Computed values

PbZrSiO5 [C2/c, No. 15], N dopant on an O site | the study of a defect (r2SCAN, along one configuration coordinate) | width of the acceptor-related luminescence band at room temperature 0.60 eV | defect electron-phonon coupling strength (Huang-Rhys S) 15.2
ordered BeSe0.25S0.75 [P63mc, No. 186], P dopant on a S site | the study of a defect (r2SCAN, along one configuration coordinate) | width of the acceptor-related luminescence band at room temperature 0.45 eV | defect electron-phonon coupling strength (Huang-Rhys S) 7.4
Be2SiS2Cl4 [Ibam, No. 72], Al dopant on a Si site | the study of a defect (r2SCAN+rVV10, along one configuration coordinate) (remark: relaxed again to a volume 9% smaller than its try's) | width of the acceptor-related luminescence band at room temperature 0.44 eV | defect electron-phonon coupling strength (Huang-Rhys S) 12.5
Li2AgGaSiS5 [P21, No. 4], P dopant on a S site | the study of a defect (r2SCAN, along one configuration coordinate) | width of the acceptor-related luminescence band at room temperature 0.35 eV | defect electron-phonon coupling strength (Huang-Rhys S) 11.2
wurtzite AlAs, Ge dopant on an As site | the study of a defect (r2SCAN+rVV10, along one configuration coordinate) | width of the acceptor-related luminescence band at room temperature 0.22 eV | defect electron-phonon coupling strength (Huang-Rhys S) 3.8
zinc nickel oxide Zn2Ni3O8 [C2/m, No. 12], Co dopant on a Ni site | the study of a defect (r2SCAN, along one configuration coordinate) | width of the acceptor-related luminescence band at room temperature 0.18 eV